| formula | space group | theory | result | measured |
|---|---|---|---|---|
| BiRa2Te | C2/m, monoclinic | r2SCAN+rVV10 | density 7.11 g/cm³; energy above competing phases 50 meV/atom; cohesive energy 3.54 eV/atom | - |
| Na2CoSiO4 | Pc | r2SCAN meta-GGA | density 3.26 g/cm³; energy above competing phases 22 meV/atom; cohesive energy 5.06 eV/atom | - |
| CoO4Os | F-43m, cubic | DFT (PBE) | density 3.52 g/cm³; cohesive energy 5.12 eV/atom; states at Fermi level 0.51 per eV per atom | - |
| F6MnTi | R-3, rhombohedral | r2SCAN meta-GGA | density 3.27 g/cm³; energy above competing phases -69 meV/atom; cohesive energy 5.07 eV/atom | F6MnTi (VF3 type, R-3c): density = 3.09 g/cm³ (powder, X-ray density) |
| AsClHg3Se4 | P63mc, hexagonal | r2SCAN+rVV10 | density 7.10 g/cm³; energy above competing phases 5 meV/atom; cohesive energy 2.28 eV/atom | - |
| CrN3Sr3 | P63/m, hexagonal | r2SCAN meta-GGA | density 4.33 g/cm³; energy above competing phases -44 meV/atom; cohesive energy 4.30 eV/atom; states at Fermi level 0.124 per eV per atom | - |
| YVO3 | Pnma | r2SCAN+U | density 5.53 g/cm³; energy above competing phases -49 meV/atom | - |
| AgMgY | P-62m, hexagonal | r2SCAN meta-GGA | density 5.21 g/cm³; energy above competing phases -39 meV/atom; cohesive energy 3.19 eV/atom; states at Fermi level 0.79 per eV per atom | - |